Simulation summary

the gas-phase reaction Hf(CH3)2Cp2 + SiH3OH → Hf(OSiH3)(CH3)2Cp + CpH (second reactant: a molecular model of a lone silanol, in its smallest model; surface modeled: silica) was studied in ωB97X-D3(BJ), where its S(products) − S(reactants) at 298 K and 1 bar equals 40.8 J/(mol K).

the gas-phase protolysis RhH(CO)4 + CH3CH2OH → Rh(CH3CH2O)(CO)4 + H2 was studied in ωB97X-D3(BJ), where its S(products) − S(reactants) at 298 K and 1 bar equals -38.8 J/(mol K) and its change in zero-point energy on reaction equals -21.6 kJ mol⁻¹.